With r²SCAN+rVV10, we obtain for C7H6AgN5 [P21/c] a ratio of bulk modulus to shear modulus of 2.50, a longitudinal elastic wave velocity (vl) of 3.93 km/s, a sound velocity vT (shear mode) of 2.01 km/s, an average elastic wave velocity vm of 2.25 km/s, a T_Debye of 313 K and a theoretical minimum κL of 0.97 W/mK.

Calculations on Rb2PbNiBr6 [Fm-3m] with HSE06 yield a largest unsigned sphere-projected magnetic moment among nickel sites of 1.62 μ_B.

Calculations on In₂Au₄Ba [I4/mcm] with r²SCAN yield a ρ × λ (worst axis) of 20.4 ×10⁻¹⁶ Ω m².

Calculations on FeSr₂O₃ [Immm] with r²SCAN+U yield a V/N of 15.0 Å³/atom.

With r²SCAN+rVV10, we obtain for C₄H₂N₅NaO [P2₁/c] a 2p orbital population per C atom (occupied states) of 2.6, a centroid of the occupied C 2p PDOS (E_VBM = 0) of -4.87 eV, a 2p orbital population per O atom (occupied states) of 5.1, a centroid of the occupied O 2p PDOS (E_VBM = 0) of -2.53 eV, a 2p orbital population per N atom (occupied states) of 3.4 and a centroid of the occupied N 2p PDOS (E_VBM = 0) of -2.71 eV.

Calculations on Cu₃Ca₅ [I4/mcm] with r²SCAN yield a bulk modulus B0 of 33 GPa.

With r²SCAN+U, we obtain for Sr2CoMnO6 [I4/mmm] a volume-normalised absorption cross-section of a small spherical particle in water over 400–700 nm of 18 μm²/μm³ and a volume-normalised absorption cross-section of a small spherical particle in water over 700–1350 nm of 16 μm²/μm³.

With r²SCAN, we obtain for PbRhCe [P6̄2m] a V/N of 23.1 Å³/atom.